Calculated properties

* amorphous indium-zinc oxide (1:5 In:Zn), O atom (bonded to 1 In and 3 Zn; 3.35 Å from the defect) at an O vacancy (charge +2; the missing O was bonded to 4 Zn; nearest metals Zn at 1.9 Å, Zn at 2.3 Å, Zn at 2.3 Å, Zn at 2.6 Å and Zn at 3.1 Å): r²SCAN (remark: not checked against measurements; a learned potential made the glass; without the cell's charged background, about 0.2 eV higher per unit of positive charge; with the core hole its sign may differ) initial-state ΔBE(O 1s) vs. the O mean in the defect-free film 0.14 eV, initial-state O 1s core-level shift (CLS) from the same atom's binding energy in the pristine structure 0.05 eV
* non-crystalline InGaZnO₄ formed by cooling at 270 kelvin per picosecond, O atom (bonded to 1 In, 1 Ga and 1 Zn; 2.62 Å from the defect) at an O vacancy (charge 0; the missing O was bonded to 2 In, 1 Ga and 1 Zn; nearest metals Ga at 1.6 Å, In at 1.9 Å, Zn at 2.0 Å, In at 2.3 Å and In at 3.6 Å): r²SCAN (remark: not checked against measurements; a learned potential made the glass; with the core hole its sign may differ) initial-state ΔBE(O 1s) vs. the O mean in the defect-free film 0.23 eV, initial-state O 1s core-level shift (CLS) from the same atom's binding energy in the pristine structure 0.32 eV
* amorphous indium-gallium oxide (1:1 In:Ga), O atom (bonded to 3 Ga; 3.55 Å from the defect) at interstitial H (charge -1; as a hydroxyl; nearest metals In at 2.6 Å, In at 2.7 Å, Ga at 2.8 Å, In at 2.8 Å and In at 3.0 Å): r²SCAN (remark: not checked against measurements; a learned potential made the glass; the structure isn't a minimum in HSE06; metals trap two of the electrons, and in HSE06 such forms are almost never as stable as charge +1; includes a lasting rearrangement of the glass; without the cell's charged background, about 0.2 eV higher per unit of positive charge; with the core hole its sign may differ) initial-state ΔBE(O 1s) vs. the O mean in the defect-free film 0.09 eV, initial-state O 1s core-level shift (CLS) from the same atom's binding energy in the pristine structure -0.06 eV
* amorphous indium gallium zinc oxide with an atomic ratio of In:Ga:Zn = 1:1:2, O atom (bonded to 1 Ga and 2 Zn; 2.81 Å from the defect) at an O vacancy holding one H (charge -1; as H on metal; the missing O was bonded to 1 In, 1 Ga and 2 Zn; nearest metals Zn at 2.0 Å, Ga at 2.0 Å, In at 2.1 Å, Zn at 2.3 Å and Zn at 3.4 Å): r²SCAN (remark: not checked against measurements; a learned potential made the glass; it may ionize in a larger cell; metals trap two of the electrons, and in HSE06 such forms are almost never as stable as charge +1; without the cell's charged background, about 0.2 eV higher per unit of positive charge; with the core hole its sign may differ) initial-state ΔBE(O 1s) vs. the O mean in the defect-free film -0.21 eV, initial-state O 1s core-level shift (CLS) from the same atom's binding energy in the pristine structure 0.14 eV